[HSE] P on S's site in free-standing monolayer WSSe (Janus 2H) (remark: not checked against measurements): formation energy when neutral (from black P and α-S) = 2.04 eV
[HSE06 on r2SCAN geometries] amorphous indium gallium zinc oxide with an atomic ratio of In:Ga:Zn = 2:2:1, Ga atom (bonded to 5 O; 2.92 Å from the defect) at interstitial H (charge +1; as a hydroxyl; nearest metals In at 2.3 Å, Ga at 2.6 Å, In at 2.6 Å, In at 2.7 Å and Ga at 2.9 Å) (remark: such values missed their lab check; a learned potential made the glass): nuclear quadrupole coupling constant C_Q of ⁷¹Ga = 13.2 MHz
[r2SCAN+rVV10 with HSE06 band edges] 1T-HfS2 (space group P-3m1), Cl_S (remark: a further charge may be stable; this method missed its lab check): maximum stable charge state, q_max = 1 e, minimum stable charge q_min = 0.00 e
[transition-state theory on PBE0-D3(BJ)] the gas-phase reaction Sb(OtBu)3 → Sb(OH)(OtBu)2 + Me2C=CH2 (remark: not checked against measurements): log10(k∞/s⁻¹) at 200 °C = -10.3, log10(k∞/s⁻¹) at 300 °C = -6.1, log10(k∞/s⁻¹) at 400 °C = -3.0
[HSE06 (partly with r2SCAN force constants) + T-matrix and Boltzmann transport] 4H-SiC, Rh_Si, 4H polytype, hexagonal (h) Si site, charge +1, no free-carrier scattering, 1e20 defects/cm³ (remark: the same calculation in r2SCAN missed its lab check on dopants that give free carriers; the defect's scattering is probably a little low; from a small supercell, whose images affect the defect strongly): average rate of phonon scattering by defects at 2 THz = 0.85 ns⁻¹, average rate of phonon scattering by defects at 3 THz = 9.0 ns⁻¹, average rate of phonon scattering by defects at 4 THz = 170 ns⁻¹, average rate of phonon scattering by defects at 6 THz = 110 ns⁻¹, average rate of phonon scattering by defects at 8 THz = 64 ns⁻¹, average rate of phonon scattering by defects at 12 THz = 82 ns⁻¹
[r2SCAN+rVV10] substitutional C on the Se sublattice next to an adjacent V_Se in the same Se sublayer of unsupported monolayer 2H-WSe2 (remark: a lower bound, as the guest's own compounds aren't counted; not checked against measurements): zero-charge formation energy under tungsten-rich conditions, with carbon from graphite = 4.41 eV, zero-charge formation energy under selenium-rich conditions, with carbon from graphite = 6.03 eV
[DD-r2SCAN] baddeleyite (ZrO2), W_Zr, net spin 1 μB at charge +1 and 2 μB at charge 0 (remark: the host also self-traps holes; such values missed their lab check): emission linewidth at 0 K for hole capture by the 0 charge state = 0.55 eV
[LAK on r2SCAN geometries] amorphous In-Ga-Zn oxide (In:Ga:Zn = 5:1:3), O atom (bonded to 1 Ga and 2 Zn; 3.74 Å from the defect) at interstitial H (charge -1; as a hydroxyl; nearest metals Zn at 2.4 Å, Ga at 2.5 Å, In at 2.6 Å, In at 2.7 Å and In at 2.8 Å) (remark: such values missed their lab check; a learned potential made the glass; metals trap two of the electrons, and in HSE06 such forms are almost never as stable as charge +1): ¹⁷O NMR quadrupolar coupling parameter C_Q = 4.97 MHz